DFT results

Crystal; Case; Method; Mean density of states in a window of roughly ±0.2 eV centred on E_F [states/eV per atom]
ordered TiSe0.75Te1.25; nanosheet; DFT-LDA; 0.441